When B1 InN is calculated with r2SCAN meta-GGA, the Poisson's ratio (Voigt–Reuss–Hill average) is 0.255, the longitudinal acoustic velocity (polycrystalline average) is 6.309 km/s, the speed of sound (shear waves, polycrystal) is 3.619 km/s and the θD from elastic constants is 514.0 K. Measurements on InN (P63mc) find a Debye temperature of 660 K (calorimetric, fit over narrow temperature range, heat capacity Debye fit).